MoO2Cl2 adsorbed on a full inhibitor layer of (3-aminopropyl)triethoxysilane (bound by APTES + H* → SiC7H18NO2* + C2H6O; 1.4 per nm²), less one molecule per cell, on amorphous SiO2 with 4.1 OH per nm² (1.45 nm² cell) was studied in r²SCAN+rVV10 (remark: one patch of a glass that a learned potential made; the slab has a lower form), where its shortest distance from the molecule's O to the surface's H equals 1.65 Å, its shortest distance from the molecule's Mo to the surface's O equals 2.49 Å, its shortest Mo–N distance between the molecule and an inhibitor (Mo in the molecule, N in the inhibitor) equals 2.29 Å, its precursor Mo height above the top non-hydrogen atom of the undisturbed layer equals -2.3 Å and its net Bader charge of the adsorbed molecule equals -0.18 e.

Acetic acid adsorbed on β-Si<sub>3</sub>N<sub>4</sub>(0001) with mixed OH/NH termination (6.0 and 6.0 groups per nm², respectively) (1.50 nm² cell) was studied in r²SCAN+rVV10 (remark: the slab has a lower form), where its shortest distance from the molecule's O to the surface's H equals 1.70 Å, its shortest distance from the molecule's H to the surface's O equals 1.84 Å and its net Bader charge of the adsorbed molecule equals 0.01 e.

Tricarbonyl(cycloheptatriene)molybdenum adsorbed on a-Ta<sub>2</sub>O<sub>5</sub> (4.7 OH/nm²) (1.27 nm² cell) was studied in r²SCAN+rVV10 (remark: one patch of a glass that a learned potential made; the slab has a lower form), where its shortest distance from the molecule's O to the surface's H equals 1.95 Å and its net Bader charge of the adsorbed molecule equals 0.03 e.

Isopropoxodimethylaluminium adsorbed on a full inhibitor layer of bis(dimethylamino)dimethylsilane (bound by SiMe2(NMe2)2 + H* → SiC4H12N* + C2H7N; 1.8 per nm²) on a-Al<sub>2</sub>O<sub>3</sub> (7.2 OH/nm²) (1.11 nm² cell) was studied in r²SCAN+rVV10 (remark: one patch of a glass that a learned potential made; the slab has a lower form), where its shortest distance from the molecule's O to the surface's H equals 2.20 Å, its shortest distance from the molecule's Al to the surface's O equals 1.85 Å, its precursor Al height above the top non-hydrogen atom of the undisturbed layer equals -1.2 Å and its net Bader charge of the adsorbed molecule equals 0.03 e.